Computed values

[r²SCAN] ordered ZnS0.5Se0.5 (space group P63mc): a = 3.904 Å, lattice constant c = 12.80 Å, ρ = 4.752 g/cm^3, mean NN distance = 2.362 Å
[SOGGA11] Nb2Ti6VZn3 (space group Cmmm), -2.4% biaxial strain in the (001) plane: average volume per atom = 16.8 A^3/atom
[GGA-PBEsol] Au2HfMg (space group P4/mmm): average volume per atom = 18.1 A^3/atom
[GGA-PBEsol] LiSr2AgAs2 (space group P-6m2) (remark: doubtful: the gap is so narrow that the bands may be inverted): electron effective mass m* = 0.03 m_e
[rMS-RPBEl] ordered Hg0.4Zn0.6S0.8Se0.2 (space group Imm2): electron effective mass m* = 0.10 m_e
[GGA-PBEsol] CaPtSiSn2 (space group I4mm): bulk modulus = 82 GPa
[r²SCAN] F6GaNb (space group P312), +1.6% biaxial strain in the (0001) plane (remark: doubtful: it relaxed to a cell whose proportions differ from the given one's by over 8%): average volume per atom = 18.0 A^3/atom
[rVV10] Cl4O4Sc3V (space group Fmm2): average volume per atom = 18.1 A^3/atom